Relaxed structures from a DFT study of Cl on O's site next to Sr on Zr's site in ZrO2 (P21/c); at a 3-fold site of O

They can include metastable forms, forms that only their symmetry keeps from distorting, and reference structures, such as a clean host or a free molecule. Many lattices were held, and may come from another functional. Learned potentials proposed many of the starting structures, and made any amorphous part.

A supercell with the defect (1 Cl, 47 O, 1 Sr and 23 Zr atoms, charge +4, net moment 1 μB), relaxed in r2SCAN:
72
Lattice="-6.0151 5.2249 5.2704 -6.0151 -5.2249 5.2704 3.43 0 10.5114" pbc="T T T"
Cl -3.025 -2.402 2.759
Sr -1.942 0.226 3.935
Zr -4.702 2.586 4.154
O -3.121 -1.805 4.302
O -5.661 3.95 5.297
O -5.822 -1.289 5.382
O -0.694 -1.313 5.449
O -0.683 1.503 5.369
O -3.663 1.431 5.654
O -3.963 -3.507 5.998
Zr -7.142 2.758 6.301
Zr -2.138 2.834 6.348
Zr -2.172 -2.497 6.4
Zr -5.048 0.213 6.746
Zr 0 0.097 6.843
O -3.399 -0.971 7.053
O -6.552 -3.738 7.78
O -6.638 1.292 7.751
O -1.555 1.328 7.759
O -6.184 3.85 7.871
O -1.088 -1.377 8.044
O -6.174 -1.261 7.993
O -4.265 1.043 8.517
O -4.232 -4.257 8.634
O -9.566 0.842 8.761
O 0.734 0.843 8.753
Zr -2.661 -0.182 8.916
Zr -7.731 -0.192 8.984
Zr 2.448 -0.229 8.974
Zr -5.431 -2.734 9.31
Zr -5.571 2.469 9.373
O -8.817 -1.938 9.525
O -3.838 -1.623 9.787
O -3.869 3.599 9.762
O -7.136 1.331 10.358
O -2.001 1.287 10.367
O -1.509 -1.284 10.603
O -6.662 -1.177 10.621
O -4.724 1.663 11.241
O -4.664 -3.663 11.34
Zr -3.038 -2.356 11.644
O 0.341 1.646 11.577
Zr -3.095 2.86 11.579
Zr -1.032 0.228 11.871
Zr -5.944 0.234 12.012
Zr -11.121 0.224 12.133
O -9.4 -0.955 12.322
O 0.686 -0.972 12.441
O -4.274 -0.916 12.388
O -4.318 4.245 12.422
O -7.505 1.314 13.028
O -2.471 -3.869 13.058
O -2.193 1.363 13.12
O -1.945 3.939 13.201
O -7.035 -1.361 13.263
O -1.972 -1.281 13.266
O -5.161 0.947 13.956
Zr -8.611 -0.226 14.242
Zr -3.538 -0.229 14.28
Zr -6.42 -2.808 14.652
Zr -6.391 2.4 14.695
Zr -1.577 -2.914 14.782
O -4.686 -1.786 14.999
O -4.674 3.525 15.09
O -2.968 -4.038 15.74
O -7.937 1.269 15.685
O -2.749 1.31 15.671
O -7.496 -1.295 15.881
O -5.606 1.759 16.65
Zr -3.977 -2.365 16.96
Zr -6.874 0.175 17.299
O -5.119 -0.816 17.574

A supercell with the defect (1 Cl, 47 O, 1 Sr and 23 Zr atoms, charge +4, net moment 1 μB), relaxed in HSE06:
72
Lattice="-6.0151 5.2249 5.2704 -6.0151 -5.2249 5.2704 3.43 0 10.5114" pbc="T T T"
Cl -3.02 -2.355 2.763
Sr -1.909 0.229 3.952
Zr -4.701 2.594 4.166
O -3.115 -1.805 4.27
O -5.674 3.943 5.3
O -5.823 -1.297 5.378
O -0.656 1.52 5.384
O -0.705 -1.315 5.467
O -3.667 1.434 5.656
O -3.953 -3.514 5.985
Zr -7.144 2.737 6.293
Zr -2.134 2.838 6.349
Zr -2.165 -2.505 6.413
Zr -5.044 0.206 6.749
Zr -0.007 0.094 6.86
O -3.403 -0.982 7.065
O -6.634 1.287 7.75
O -6.546 -3.735 7.771
O -1.555 1.322 7.763
O -6.189 3.84 7.866
O -6.186 -1.263 7.994
O -1.098 -1.379 8.056
O -4.267 1.036 8.512
O -4.23 -4.248 8.617
O -9.563 0.851 8.748
O 0.745 0.867 8.732
Zr -2.667 -0.186 8.917
Zr -7.745 -0.185 8.983
Zr 2.442 -0.232 8.971
Zr -5.43 -2.729 9.302
Zr -5.565 2.462 9.372
O -8.831 -1.919 9.556
O -3.846 -1.621 9.801
O -3.88 3.612 9.777
O -7.127 1.341 10.357
O -1.996 1.29 10.364
O -1.519 -1.278 10.613
O -6.678 -1.164 10.626
O -4.713 1.65 11.223
O -4.648 -3.698 11.317
O 0.35 1.638 11.545
Zr -3.032 -2.349 11.645
Zr -3.103 2.872 11.576
Zr -1.032 0.245 11.86
Zr -5.934 0.236 12.011
Zr -11.115 0.22 12.133
O -9.405 -0.963 12.339
O -4.286 -0.938 12.403
O -4.336 4.227 12.443
O 0.671 -0.976 12.47
O -7.49 1.309 13.027
O -2.465 -3.867 13.054
O -2.161 1.367 13.123
O -1.96 3.942 13.206
O -7.049 -1.363 13.271
O -1.979 -1.283 13.261
O -5.139 0.964 13.931
Zr -8.618 -0.225 14.243
Zr -3.539 -0.238 14.272
Zr -6.421 -2.804 14.657
Zr -6.377 2.39 14.705
Zr -1.57 -2.931 14.779
O -4.698 -1.765 15.015
O -4.686 3.546 15.113
O -2.954 -4.04 15.731
O -7.929 1.272 15.681
O -2.745 1.306 15.671
O -7.512 -1.292 15.887
O -5.6 1.748 16.631
Zr -3.975 -2.36 16.953
Zr -6.865 0.185 17.309
O -5.13 -0.838 17.596

A supercell with the defect (1 Cl, 47 O, 1 Sr and 23 Zr atoms, charge +4, net moment 1 μB), relaxed in PBEsol:
72
Lattice="-6.0151 5.2249 5.2704 -6.0151 -5.2249 5.2704 3.43 0 10.5114" pbc="T T T"
Cl -3.042 -2.48 2.728
Sr -1.947 0.16 3.885
Zr -4.727 2.585 4.178
O -3.103 -1.849 4.304
O -0.856 1.488 5.337
O -5.683 3.967 5.303
O -5.828 -1.283 5.393
O -0.66 -1.305 5.434
O -3.718 1.474 5.697
O -3.95 -3.502 6.015
Zr -7.153 2.782 6.306
Zr -2.149 2.828 6.348
Zr -2.142 -2.468 6.387
Zr -5.066 0.217 6.762
Zr 0.013 0.198 6.783
O -3.386 -0.95 7.033
O -6.551 -3.739 7.792
O -6.639 1.303 7.757
O -1.548 1.344 7.781
O -6.177 3.848 7.875
O -1.063 -1.358 8.015
O -6.174 -1.274 8.012
O -4.276 1.015 8.552
O -4.245 -4.278 8.67
O -9.508 0.896 8.736
O 0.77 0.889 8.697
Zr -2.648 -0.203 8.911
Zr -7.698 -0.213 8.994
Zr 2.46 -0.214 8.954
Zr -5.467 -2.783 9.407
Zr -5.571 2.467 9.377
O -8.882 -1.854 9.575
O -3.841 -1.633 9.767
O -3.85 3.57 9.752
O -7.113 1.319 10.373
O -2.008 1.276 10.367
O -1.507 -1.29 10.577
O -6.658 -1.191 10.635
O -4.611 -3.622 11.3
O -4.725 1.68 11.271
O 0.342 1.643 11.515
Zr -3.044 -2.394 11.627
Zr -3.082 2.863 11.591
Zr -1.028 0.209 11.863
Zr -5.959 0.237 12.021
Zr -11.121 0.238 12.139
O -9.405 -0.928 12.344
O 0.684 -0.98 12.378
O -4.272 -0.909 12.37
O -4.302 4.289 12.372
O -7.511 1.331 13.03
O -2.418 -3.873 13.073
O -2.176 1.371 13.119
O -1.945 3.946 13.206
O -7.034 -1.353 13.268
O -1.975 -1.275 13.271
O -5.167 0.94 13.95
Zr -8.603 -0.232 14.244
Zr -3.534 -0.225 14.276
Zr -6.429 -2.817 14.664
Zr -6.397 2.412 14.671
Zr -1.574 -2.884 14.788
O -4.689 -1.771 14.994
O -4.663 3.514 15.04
O -2.958 -4.027 15.738
O -7.908 1.258 15.677
O -2.777 1.308 15.674
O -7.496 -1.301 15.886
O -5.602 1.752 16.645
Zr -3.969 -2.372 16.964
Zr -6.877 0.167 17.293
O -5.129 -0.843 17.596

A supercell with the defect (1 Cl, 47 O, 1 Sr and 23 Zr atoms, charge +4, net moment 1 μB), relaxed in RPBE:
72
Lattice="-6.0151 5.2249 5.2704 -6.0151 -5.2249 5.2704 3.43 0 10.5114" pbc="T T T"
Cl -3.033 -2.437 2.747
Sr -1.975 0.228 3.918
Zr -4.702 2.577 4.145
O -3.132 -1.8 4.317
O -5.645 3.956 5.293
O -5.82 -1.283 5.389
O -0.688 -1.306 5.435
O -0.716 1.493 5.354
O -3.661 1.423 5.645
O -3.964 -3.506 6.006
Zr -7.134 2.774 6.303
Zr -2.145 2.832 6.344
Zr -2.17 -2.488 6.391
Zr -5.048 0.219 6.75
Zr 0.004 0.108 6.828
O -3.4 -0.97 7.051
O -6.559 -3.742 7.79
O -6.64 1.298 7.754
O -1.556 1.334 7.755
O -6.173 3.854 7.875
O -1.077 -1.376 8.033
O -6.164 -1.263 7.997
O -4.257 1.054 8.519
O -4.228 -4.262 8.644
O -9.566 0.843 8.768
O 0.724 0.826 8.771
Zr -2.656 -0.185 8.915
Zr -7.723 -0.198 8.984
Zr 2.45 -0.23 8.972
Zr -5.431 -2.749 9.323
Zr -5.572 2.472 9.372
O -8.813 -1.949 9.499
O -3.844 -1.614 9.782
O -3.865 3.595 9.755
O -7.138 1.325 10.359
O -2.005 1.286 10.367
O -1.504 -1.286 10.593
O -6.66 -1.184 10.622
O -4.66 -3.647 11.348
O -4.725 1.666 11.255
Zr -3.046 -2.357 11.646
O 0.335 1.655 11.62
Zr -3.089 2.856 11.58
Zr -1.032 0.221 11.875
Zr -5.952 0.237 12.011
Zr -11.12 0.23 12.135
O -9.401 -0.955 12.31
O 0.704 -0.964 12.406
O -4.275 -0.91 12.381
O -4.31 4.256 12.403
O -7.514 1.317 13.027
O -2.476 -3.869 13.063
O -2.21 1.361 13.121
O -1.934 3.937 13.195
O -7.027 -1.363 13.26
O -1.968 -1.277 13.27
O -5.175 0.931 13.974
Zr -8.606 -0.232 14.242
Zr -3.541 -0.229 14.285
Zr -6.422 -2.812 14.648
Zr -6.397 2.402 14.685
Zr -1.587 -2.904 14.79
O -4.677 -1.806 14.988
O -4.661 3.504 15.065
O -2.981 -4.042 15.749
O -7.94 1.266 15.684
O -2.753 1.308 15.672
O -7.484 -1.298 15.878
O -5.605 1.763 16.659
Zr -3.979 -2.365 16.969
Zr -6.88 0.174 17.292
O -5.109 -0.795 17.554
